Compound; Space group; Case; Functional; Result
TiCr₂AlC₂ (chromium titanium aluminium carbide); P6₃/mmc; -; PBEsol; bulk modulus 185 GPa
HfCo₂Ni₂Al₃; P-4m2; -; MACE-MPA-0 (machine-learned potential); volume 12.9 Å³ per atom
CoRu₅Sn₆; C2/m; (001) in-plane biaxial strain of +2.4%; HSE06; calculated band gap 0.00 eV
AgMnSi; P4/nmm; -; rVV10; energy of formation 0.05 eV per atom
Hf2Zr2C3O; R-3m; at 15 GPa; PBEsol; "density of states within about 0.2 eV of the Fermi level 0.281 states/eV per atom; shear modulus (Hill average) 187.0 GPa; Young's modulus (Hill average) 462.9 GPa; elastic constant C11 546.0 GPa; elastic constant C12 154.6 GPa; elastic constant C13 192.1 GPa"
TaTe2; R3m; at 6 GPa; rVV10; "density of states within about 0.2 eV of the Fermi level 0.881 states/eV per atom; mean Fermi velocity 2.686 10⁵ m/s"
RuPt2AgCu4; R-3m; -; BEEF-vdW; calculated band gap 0.00 eV
V₂CAs₂; R-3m; (0001) in-plane biaxial strain of -1.5%; PBEsol+DMFT; "largest lasting moment of a d shell in the paramagnet 0.153 μB; largest instantaneous moment of a d shell 1.778 μB; mass enhancement of the quasiparticles 1.151"